Simulation summary

Compound; Symmetry; Functional; Remark; Formation energy [eV/atom]
Au3Ag; P63/mmc; MS0; -; -0.04
Fe4RuCoAl6; Cmmm; r2SCAN+rVV10; doubtful: it includes the strain energy of another functional's geometry; -0.32
Ru2Rh3Pt2; C2/m; DFT-PBEsol; -; 0.00
NbMo5Pt2; P-4m2; RPA@r2SCAN; -; -0.17
ordered Cd0.2Zn0.8S0.8Se0.2; I-4m2; PET-MAD-S 1.6 (machine-learned potential); -; -0.94
ScNi2Ge3; I4/mmm; DFT (LDA); doubtful: it includes the strain energy of another functional's geometry; -0.51
Sc5InGaN7; R3m; DFT-HSE06; doubtful: it includes the strain energy of another functional's geometry; -1.48
Sc2FeAg; P4/mmm; rMS-RPBEl; doubtful: it includes the strain energy of another functional's geometry; -0.23
Pb2Cd2SnSe5; R-3m; mBEEF; doubtful: it includes the strain energy of another functional's geometry; -0.46
MnPd4Al5; P4/mmm; DFT (LDA); doubtful: it includes the strain energy of another functional's geometry; -0.76
CaSnZn2O4; Pmm2; DFT-HSE06; -; -1.71
BiGaO3; P21/c; mBEEF; doubtful: it includes the strain energy of another functional's geometry; -1.64